Crystal & Space group & Case & Functional & Remark & Result \\
\hline
amorphous indium gallium zinc oxide with an atomic ratio of In:Ga:Zn = 1:3:2 & - & O atom (bonded to 2 Ga and 1 Zn; 3.89 Å from the defect) at an O vacancy holding one H (charge +1; as H on metal; the missing O was bonded to 2 Ga and 1 Zn; nearest metals Ga at 2.0 Å, Ga at 2.0 Å, Zn at 2.9 Å, Ga at 3.2 Å and Ga at 3.3 Å) & DFT (r2SCAN) & not checked against measurements; a learned potential made the glass; without the cell's charged background, about 0.2 eV higher per unit of positive charge; with the core hole its sign may differ & initial-state O 1s binding-energy shift (relative to its element's mean in the defect-free film) -0.27 eV; initial-state O 1s binding-energy shift (relative to the same atom without the defect) 0.01 eV \\
gaseous In(OMe)2⁻ & - & singlet, anion of: dimethoxoindium & ωB97X-D3(BJ) & - & Hirshfeld charge on the In atom 0.06 e; Hirshfeld charge on each methoxo ligand -0.53 e \\
adatom on Cu(111) & - & reaction Cu* + HCl(g) + NH3(g) → CuCl(NH3)(g) + 0.5 H2(g) at the added Cu atom (originally bonded to 3 Cu), 1.37 nm² slab cell & rev-vdW-DF2//r2SCAN+rVV10 & not checked against measurements & overall reaction energy per atom removed -0.66 eV \\
amorphous In-Zn-O with In:Zn = 2:1 & - & In atom (bonded to 5 O; to 6 O without the defect; 2.63 Å from the defect) at an O vacancy (charge +2; the missing O was bonded to 3 In; nearest metals In at 2.1 Å, In at 2.6 Å, In at 3.4 Å, In at 3.5 Å and In at 3.5 Å) & DFT (r2SCAN) & such values missed their lab check, which had only other elements; a learned potential made the glass & quadrupole coupling C_Q of ¹¹⁵In 196 MHz; field-gradient asymmetry η 0.25 \\
wurtzite GaN & P63mc & interstitial N, net spin 2 μB at charge +1 and 1 μB at charge 0 & hybrid DFT (HSE06) & - & mass-weighted displacement ΔQ between the charge states (+1/0) 2.53 amu^½ Å; largest displacement of an atom between the charge states (+1/0) 0.32 Å \\
reaction Rh(CH3C(O)CHC(CH2)O)* → Rh* + CH3C(O)CHC(CH2)O* on Si-terminated MnP-type RhSi(011) (axes b < a < c) & - & - & rev-vdW-DF2 & this method missed its lab check & activation barrier from the adsorbed reactant 1.03 eV \\
the reaction CHC* → CH* + C* on Si-terminated TiSi(210) (axes b < c < a) & - & - & r2SCAN+rVV10//rev-vdW-DF2 & the same calculation in rev-vdW-DF2 missed its lab check; the surface itself rearranges & activation barrier from the adsorbed reactant 1.30 eV \\
amorphous indium gallium zinc oxide with an atomic ratio of In:Ga:Zn = 5:1:3 & - & O atom (neighbours Ga at 1.82 Å (which has 4 O), In at 2.18 Å (6 O), In at 2.21 Å (6 O); 2.76 Å from the defect) at an O vacancy (charge 0; the missing O was bonded to 2 In and 1 Zn; nearest metals In at 1.4 Å, In at 2.1 Å, Zn at 2.2 Å, In at 3.2 Å and Zn at 3.3 Å) & r2SCAN with half a core hole & such values missed their lab check; a learned potential made the glass & shift of the onset of the O K-edge absorption (relative to the same atom without the defect) -0.01 eV; shift of the centroid of the O K-edge absorption (relative to the same atom without the defect) -0.17 eV \\
SiClF3 adsorbed on Si-terminated tetragonal WSi2(112) & - & - & r2SCAN+rVV10//rev-vdW-DF2 & the same calculation in rev-vdW-DF2 missed its lab check on binding energies & harmonic free energy of adsorption at 10 Pa (200 °C) 0.85 eV; harmonic free energy of adsorption at 10 Pa (300 °C) 1.07 eV; harmonic free energy of adsorption at 10 Pa (400 °C) 1.30 eV \\
4H-SiC & - & interstitial As atom (As_i) & DD-RSH-CAM & a lower state may be missing; the guest may have taken a host atom's site; this method missed its lab check on levels & zero phonon line (electron capture at charge +2) 1.81 eV; relaxation energy (electron capture at charge +2) 0.54 eV; mean phonon energy (electron capture at charge +2) 73 meV; lower bound on the Huang Rhys factor (electron capture at charge +2) 7.4; classical barrier to nonradiative capture (electron capture at charge +2) 0.73 eV; emission peak if radiative (electron capture at charge +2) 1.26 eV \\
reaction Ti(CH3)Cl3* + SiH3* → Ti(CH3)Cl2* + SiH3Cl* on Si-terminated C49-TiSi2(021) (axes a < c < b) & - & - & rev-vdW-DF2 & this method puts whole depositions too far uphill; the surface itself rearranges & reaction energy (each species adsorbed separately) -0.18 eV \\
amorphous indium gallium zinc oxide with an atomic ratio of In:Ga:Zn = 4:2:3 & - & In atom (with a share of the trapped electrons; neighbours O at 2.13, 2.18, 2.19 and 2.32 Å; nearest metal In at 2.72 Å; 3.2 Å from the defect) at interstitial H (charge -1; as a hydroxyl; nearest metals Zn at 2.4 Å, Ga at 2.5 Å, Zn at 3.0 Å, In at 3.2 Å and Ga at 3.3 Å) & DFT (r2SCAN) & a learned potential made the glass; it may ionize in a larger cell; metals trap two of the electrons, and in HSE06 such forms are almost never as stable as charge +1; includes a lasting rearrangement of the glass & gain of s electrons in the atom's sphere (relative to the same atom without the defect) 0.17 \\